## rutile SnO2 (P42/mnm), Co on Sn's site, charge -1, spin 2, about D2h symmetry
DFT-HSE06 results
N↑ − N↓ summed over all Co atoms: 3.25 electrons
N↑ − N↓ summed over all O atoms: 0.74 electrons
N↑ − N↓ summed over all Sn atoms: 0.01 electrons

## silicon-I, point defect Coᵢ, S = 1/2 center, net charge 0, point symmetry ~D3d
DFT-HSE06 results
remark: not HSE06's ground state
N↑ − N↓ summed over all Co atoms: 1.20 electrons
N↑ − N↓ summed over all Si atoms: -0.20 electrons